DFT results

r²SCAN+rVV10 run on ZnGa10Al2As2Se13 (Cm) finished: G = 24 GPa, Young's modulus = 60 GPa
PBEsol run on Mg4Pd5Sn4 (P-43m) finished: G = 33 GPa, Young's modulus = 90 GPa
r2SCAN run on elpasolite Cs2NaErF6 finished: G = 21 GPa, Young's modulus = 54 GPa
r²SCAN+rVV10 run on Cs2HgSnTe4 (I-42m) finished: G = 10 GPa, Young's modulus = 26 GPa
r²SCAN+U run on Cs2CuVO4 (C2/m) finished: G = 7 GPa, Young's modulus = 19 GPa
r²SCAN+rVV10 run on AlAs (Pbam) finished: G = 38 GPa, Young's modulus = 97 GPa [measured: AlAs (F-43m): shear modulus 42.4 GPa, Young's modulus 116 GPa]
r2SCAN run on delafossite AuAlO2 (R-3m) finished: G = 78 GPa, Young's modulus = 205 GPa
PBEsol run on Mg3Ta3Pd4 (P4/mmm) finished: G = 49 GPa, Young's modulus = 132 GPa
PBEsol run on Ti3NbW2C6 (C2/m) finished: G = 217 GPa, Young's modulus = 531 GPa
r²SCAN+rVV10 run on ZrTiNb3In (P4mm) finished: G = 30 GPa, Young's modulus = 85 GPa
r²SCAN+rVV10 run on Ca2(O2)F2 (P-1) finished: G = 44 GPa, Young's modulus = 116 GPa
r²SCAN+rVV10 run on CaInSe2 (Fd-3m) finished: G = 27 GPa, Young's modulus = 69 GPa